First-principles data

alpha-Al2O3, substitutional La on the Al site paired with substitutional C on the Al site, charge 0, spin 1/2, about C1 symmetry, nucleus: O with 1 C at 1.42 Å and 3 Al at 1.90 to 2.11 Å, 1.42 Å from the atom with the most spin; hybrid DFT (HSE06); isotropic ¹⁷O hyperfine coupling a: -36.8 MHz; axial ¹⁷O hyperfine coupling b (A∥ = a + 2b): -10.7 MHz; quadrupole coupling eQVzz/h of ¹⁷O: -7.58 MHz; field-gradient asymmetry η: 0.23; net spin on the atom (in its Voronoi cell): 0.054 electrons; net s spin on the atom (in its PAW sphere): 0.004 electrons
baddeleyite-type HfO2, substitutional Ta on the Hf site paired with substitutional C on the O site, charge +2, spin 1/2, on the O site with 3 Hf at a mean 2.08 Å, about C1 symmetry, nucleus: O with 3 Hf at 2.05 to 2.10 Å, 2.8 Å from the atom with the most spin; r2SCAN on HSE06 geometries (remark: in a test radical the isotropic part was over 25% off the all-electron value); isotropic ¹⁷O hyperfine coupling a: -9.36 MHz; axial ¹⁷O hyperfine coupling b (A∥ = a + 2b): -3.48 MHz
m-ZrO2, substitutional vanadium on the Zr site, charge 0, spin 1/2, about C1 symmetry, nucleus: O with 3 Zr at 2.14 to 2.34 Å and 1 V at 2.23 Å, 2.23 Å from the atom with the most spin; DD-PBE0 on HSE06 geometries; isotropic ¹⁷O hyperfine coupling a: 2.59 MHz; axial ¹⁷O hyperfine coupling b (A∥ = a + 2b): -1.89 MHz; quadrupole coupling eQVzz/h of ¹⁷O: -1.60 MHz; net spin on the atom (in its Voronoi cell): 0.004 electrons